Crystal	Symmetry	Functional	Distance to the next valence band [eV]
Sr3MgH8	P63mc	DFT (r2SCAN)	0.00
orthorhombic RbLaZnSe3	Cmcm, orthorhombic	r2SCAN+rVV10	0.00
triclinic C9H15N3O	P-1, triclinic	r2SCAN+rVV10	0.03
monoclinic LiAg2PaS4	P2/m, monoclinic	DFT (r2SCAN)	0.46
Ba3V4O13	C2/c	DFT (r2SCAN)	0.00
triclinic NaPr3Ge4O13	P-1, triclinic	DFT (r2SCAN)	0.20
trigonal Zn4V2O9	P-3c1, trigonal	DFT (r2SCAN)	0.00
Ruddlesden-Popper K3Zn2F7	-	DFT (r2SCAN)	0.00
orthorhombic tin sesquiselenide	Pnma, orthorhombic	r2SCAN+rVV10	0.00
triclinic C11H12Br2N2Pd	P-1, triclinic	r2SCAN+rVV10	0.09
monoclinic magnesium antimonide	C2/m, monoclinic	r2SCAN+rVV10	0.15
Ag3Bi3TiSe8	R-3m	r2SCAN+rVV10	0.31
rhombohedral In4SnSe8	R3m, rhombohedral	r2SCAN+rVV10	0.00
AgSbSeS	R3m	r2SCAN+rVV10	0.00
triclinic C3H3N3S3	P-1, triclinic	r2SCAN+rVV10	0.11
Cs2ScI5	I4mm	r2SCAN+rVV10	0.01
tetragonal BaAgTeBr	P4/nmm, tetragonal	r2SCAN+rVV10	0.16
monoclinic K2In3GaBr6	C2/m, monoclinic	r2SCAN+rVV10	0.44
triclinic C13H10ClNO3S	P-1, triclinic	r2SCAN+rVV10	0.00
triclinic C15H8Cl5NO	P-1, triclinic	r2SCAN+rVV10	0.22
orthorhombic Cs2Ni3Se4	Fmmm, orthorhombic	r2SCAN+rVV10	0.22
monoclinic Sc3O3N	P2_1/m, monoclinic	DFT (r2SCAN)	0.06
orthorhombic Nd3SbO7	Cmcm, orthorhombic	DFT (r2SCAN)	0.06
orthorhombic MgInBr3	Pnma, orthorhombic	r2SCAN+rVV10	0.00
C15H10ClFO2S	P-1	r2SCAN+rVV10	0.15
monoclinic Tl3ScSb2Se6	C2/m, monoclinic	r2SCAN+rVV10	0.42
tetragonal Ho2ReO5	I4/m, tetragonal	DFT (r2SCAN)	0.00
orthorhombic Pr4N2Te3	Pnma, orthorhombic	r2SCAN+rVV10	0.00
triclinic C14H18Br2N2Pd	P-1, triclinic	r2SCAN+rVV10	0.17
cubic Fr2TlScF6	Fm-3m, cubic	DFT (r2SCAN)	1.63
tetragonal Tl4OsO5	I4, tetragonal	r2SCAN+rVV10	1.64
monoclinic barium sulfate	P2_1/c, monoclinic	DFT (r2SCAN)	0.00